Computed values

Formula  Method  Result
CHC(C)C/Ni(111) adsorption system  rev-vdW-DF2  shortest C–Ni bond length between adsorbate and surface 1.83 Å; longest C–C bond in the adsorbed species 1.49 Å; C–H bond distance in the adsorbate 1.10 Å
CH3N(CH2)CH3 on Ni-terminated delta-Ni2Si(100) (axes b < a < c)  rev-vdW-DF2  shortest C–Ni bond length between adsorbate and surface 2.00 Å; shortest N–Ni bond length between adsorbate and surface 1.98 Å; C–N bond distance in the adsorbate 1.48 Å
CH3CH2CHC adsorbed on Al/Ni-terminated NiAl(110)  rev-vdW-DF2  shortest C–Ni bond length between adsorbate and surface 1.91 Å; shortest C–Al bond length between adsorbate and surface 2.15 Å; longest C–C bond in the adsorbed species 1.53 Å